DFT (PBEsol) run on TaS2, sheet (remark: without LO-TO splitting) finished: highest phonon wavenumber at q = 0 (without LO–TO splitting) = 376 1/cm
PBE+U run on Ca3NiTa2O9 (P-3m1) finished: heat of formation = -3.10 eV atom⁻¹